Simulation summary

Crystal & Space group & System & Theory & Remark & Result \\
\hline
ZnLaPtAu & R3m & - & DFT-PBEsol & - & DOS near E$_F$ (about ±0.2 eV) 0.430 states/eV per atom; average electron speed at the Fermi level 6.162 10⁵ m/s; modulus of rigidity (Hill average) 34.78 GPa; Hill-averaged Young's modulus 93.61 GPa; elastic tensor component C$_{11}$ 163.1 GPa; elastic tensor component C$_{12}$ 87.27 GPa \\
Co$_2$AlSi & Fm$\bar{3}$m & +1.6% (110) biaxial strain & HISS & - & cell volume per atom 10.9 Å^3/atom \\
RuAgZn$_2$ & Fm$\bar{3}$m & - & PET-MAD-S 1.6 (machine-learned potential) & - & cell volume per atom 14.1 Å^3/atom \\
LiFeSeS & I212121 & - & SevenNet-l3i5 (machine-learned potential) & not the ground state & lowest Γ-point phonon frequency excluding acoustic modes (imaginary reported as negative) 69.78 cm⁻¹ \\